Calculated properties

| compound | space group | system | method | remark | result | expt. |
|---|---|---|---|---|---|---|
| CaGe4O9 | No. 5 | - | MACE-MPA-0 (machine-learned potential) | - | lowest optical-branch frequency at the BZ center (negative for an imaginary mode) 100.0 cm^-1 | - |
| Pb5SnS4Se2 | No. 164 | - | SOGGA | - | average volume per atom 26 A^3/atom | - |
| Cu2ZnGeTe3S | No. 8 | uniaxial [010] strain of +3.6% | PBEsol | - | theoretical band gap 0.0 eV | - |
| GaAlP2 (gallium aluminum phosphide) | No. 166 | (0001) plane strained biaxially by +2% | SOGGA | without LO-TO splitting | highest phonon wavenumber at q = 0 (without LO–TO splitting) 458 cm^-1 | - |
| Cs2PbCl2At2 | No. 139 | - | r2SCAN | without LO-TO splitting | highest phonon wavenumber at q = 0 (without LO–TO splitting) 114 cm^-1 | - |
| VRu2Si (vanadium ruthenium silicide) | No. 123 | - | PBEsol | without LO-TO splitting | highest phonon wavenumber at q = 0 (without LO–TO splitting) 397 cm^-1 | - |
| InAlGaAs2P | No. 8 | - | HSE06 | - | average volume per atom 24 A^3/atom | - |
| cinnabar-type mercury selenide | No. 154 | (11-20) plane strained biaxially by +3% | DD-r2SCANH | - | theoretical band gap 1.8 eV | unstrained HgSe (F-43m): band gap = 0.0 eV (zero-gap material) |
| Zn2GeSiSbP3 | P1 | - | PET-MAD-S 1.6 (machine-learned potential) | - | K0 71 GPa | - |
| Li3Mg2BiO6 (lithium magnesium bismuth oxide) | No. 12 | - | r2SCAN | - | heat of formation -2.1 eV/atom | - |
| Sr2TeBr2 | No. 166 | uniaxial [0001] strain of +2.25% | DD-RSH-CAM | - | theoretical band gap 4.8 eV | - |
| CsSiO6I | P312 | - | PBEsol | - | modulus of rigidity (Hill average) 31.53 GPa; Hill-averaged Young's modulus 81.35 GPa; elastic stiffness coefficient c11 189.6 GPa; elastic stiffness coefficient c12 75.57 GPa; elastic stiffness coefficient c13 17.53 GPa | - |
| CdGa4As4Se | No. 160 | - | PET-OMat-S+D3(BJ) (machine-learned potential) | - | lowest optical-branch frequency at the BZ center (negative for an imaginary mode) 30.12 cm^-1 | - |
| In4NSb3 | No. 25 | - | PBEsol | - | average volume per atom 29 A^3/atom | - |
| CdZnTe2 | R3m | - | PBEsol | - | lowest optical-branch frequency at the BZ center (negative for an imaginary mode) 24.93 cm^-1 | - |
| LaTiAu2Zn intermetallic | No. 119 | - | r2SCAN | - | average volume per atom 21 A^3/atom | - |
| Ba4SnSiO8 | Pm | - | r2SCAN+D3(BJ)-ATM | - | average electron effective mass 0.58 m₀ | - |
| Zr2Si (dizirconium silicide) | No. 140 | (001) plane strained biaxially by +1.6% | PBEsol | - | lowest optical-branch frequency at the BZ center (negative for an imaginary mode) 143.3 cm^-1 | - |
| CsTlSnCl5Br | No. 44 | - | r2SCAN+SOC | - | hole effective mass mh* harmonically averaged over directions 1.502 m₀ | - |
| Pd2Au | Immm | - | r2SCAN | - | average volume per atom 16 A^3/atom | - |
| TiPdAu | I4mm | -0.5% biaxial strain in the (110) plane | PET-OMAD-S (machine-learned potential) | - | E(ε) − E(0) 0.905 meV/atom; average in-plane stress (tensile positive) -1.864 GPa | - |
| BaHN | No. 62 | - | PBEsol | doubtful | static εr 22 | - |
| CsRbK2ZnSb2 | R3m | - | LDA | - | K0 14 GPa | - |
| MgAg2SnSe4 (magnesium silver tin selenide) | No. 121 | (100) plane strained biaxially by +1% | SevenNet-l3i5+D3(BJ) (machine-learned potential) | - | average volume per atom 27 A^3/atom | - |